Computed values

Within DD-RSH-CAM, Pd_i in bixbyite In2O3 (remark: a lower state may be missing; less sure for a partly filled d or f shell; the host's gap may be too wide; this method missed its lab check) is found to have a transition level above valence band (+2/+1) of 2.62 eV, a transition level below conduction band (+2/+1) of 1.06 eV, a transition level above valence band (+1/0) of 3.58 eV and a transition level below conduction band (+1/0) of 0.10 eV.
The reaction Si-N + CH3OH → Si-OCH3 + H-N of one molecule with one Si-N bond in hydrogenated a-SiCN containing 39 atom % H (Si36N22C28H54 supercell) (at one 1.77 Å bond picked for a low transition state, with the attacked Si bonded to 2 N and 2 C, and the leaving N to 1 H and 2 Si at angles of 116° and 118° to the bond, with the molecule beside it, before it reacts) was studied in r2SCAN+rVV10 (remark: the glass is a bond-switching model), where its Bader charge of the attacked Si equals 2.87 e, its Bader charge of the leaving N equals -1.91 e, its Bader charge of the molecule's O equals -1.19 e and its Bader charge of the transferred H equals 0.62 e.
Within B3LYP-D4/C-PCM with no outer waters, aqueous [Ni(CH5N)(H2O)5]²⁺ (octahedral, triplet, ligand bound by 1 amine N; ligand, in any protonation state: methylamine) is found to have a O-H bond length of the most positive H of 0.971 Å, a zero-point energy of 502.7 kJ/mol and a coordination number of Ni of 6.
A Zn atom (bonded to 4 O; 3.62 Å from the defect) at an O vacancy holding one H (charge +1; as H on metal; the missing O was bonded to 4 Zn; nearest metals Zn at 2.0 Å, Zn at 2.0 Å, Zn at 2.0 Å, Zn at 3.0 Å and Zn at 3.4 Å) in amorphous multicomponent oxide with In, Ga and Zn cations in a mole ratio of 1:1:4 was studied in DFT-r2SCAN (remark: not checked against measurements; a learned potential made the glass; without the cell's charged background, about 0.2 eV higher per unit of positive charge; with the core hole its sign may differ), where its initial-state Zn 1s binding-energy shift (relative to its element's mean in the defect-free film) equals -0.17 eV and its initial-state Zn 1s binding-energy shift (relative to the same atom without the defect) equals 0.03 eV.
Within r2SCAN+rVV10, a top Li atom (originally bonded to 5 F) carrying 1 Me2amd (the surface has 1 F fewer; Me2amd = N,N'-dimethylacetamidinate) on (100) LiF surface (lateral cell area of 1.18 nm²) is found to have a Bader charge of the Li atom of 0.91 e, a total Bader charge of the ligands of -0.89 e, an outward displacement of the Li atom of 0.28 Å, a length of the Li atom's shortest bond to the surface of 1.92 Å and a number of the Li atom's remaining bonds to the surface of 4.
Within DFT-r2SCAN, an In atom (bonded to 6 O; 3.31 Å from the defect) at interstitial H (charge -1; as a hydroxyl; nearest metals Zn at 2.6 Å, Ga at 2.6 Å, In at 2.8 Å, Ga at 2.9 Å and Zn at 3.3 Å) in amorphous multicomponent oxide with In, Ga and Zn cations in a mole ratio of 3:2:1 (remark: not checked against measurements; a learned potential made the glass; metals trap two of the electrons, and in HSE06 such forms are almost never as stable as charge +1; includes a lasting rearrangement of the glass; without the cell's charged background, about 0.2 eV higher per unit of positive charge; with the core hole its sign may differ) is found to have an initial-state In 1s binding-energy shift (relative to its element's mean in the defect-free film) of -0.32 eV and an initial-state In 1s binding-energy shift (relative to the same atom without the defect) of -0.06 eV.
Within rev-vdW-DF2//r2SCAN+rVV10, the reaction O(surface) + F2(g) → 2 F(surface) + 1/2 O2(g) on rutile SnO2(110) fluorinated to 4.7 terminal and 4.7 bridging F/nm² and then modified by replacing 1.6 O/nm² at 2 F per O removed (lateral cell area of 1.29 nm²) (remark: not checked against measurements; a rebuilt layer, which a real surface needn't reach; sensitive to the slab's thickness) is found to have a mean reaction energy (from zero up to this coverage) of -2.97 eV.
Ru at the Mo(110)/TiN(111) coincidence interface with Ti-terminated TiN (1 solute per 0.98 nm², 14:13 surface unit cell match, twist angle 0.8°, TiN strain 0.2% and -2.7%) was studied in RPBE (remark: the same calculation in r2SCAN missed its lab check; an idealized interface, with no sites tried inside the TiN), where its Rice-Wang change in the work of separation per solute atom (negative if embrittling) (solute on the TiN fracture surface) equals 0.03 eV.
Within DFT-HSE06, Cu_Zn-v_Zn in ZnO (charge 0, spin 3/2, about C1 symmetry, nucleus: O with 1 Cu at 1.90 Å and 3 Zn at 2.01 to 2.02 Å, 1.9 Å from the atom with the most spin, mean of 2 alike) (remark: sensitive to the k-mesh) is found to have a net p spin on the atom (in its PAW sphere) of 0.184 electrons.
Within PBE0-D3(BJ)//ωB97X-D3(BJ), the gas-phase dissociative electron attachment e⁻ + ZrHF → ZrF + H⁻ (remark: not checked against measurements; a ground state's spin is unsure) is found to have a thermochemical threshold energy at 0 K of 2.55 eV.
SiH2I2 adsorbed on bare NiAl(110) (coverage 1.08 per nm², intact) was studied in rev-vdW-DF2 (remark: partly dissociated, with a bond stretched by over 18%), where its shortest bond from adsorbate Si to surface Ni equals 2.31 Å.
C on O's site next to a vacancy of O in HfZrO4 (Pc) (polar orthorhombic phase, Hf and Zr in alternate (001) planes, charge +3, spin 1/2, on the O site with 1 Hf and 2 Zr at a mean 2.11 Å and the O site with 2 Hf and 1 Zr at a mean 2.11 Å, about C1 symmetry, nucleus: Zr with 6 O at 2.04 to 2.28 Å and 1 C at 2.27 Å, 2.27 Å from the atom with the most spin) was studied in DD-PBE0 on HSE06 geometries (remark: the isotropic part lacks core polarization), where its axial ⁹¹Zr hyperfine coupling b (A∥ = a + 2b) equals -7.07 MHz.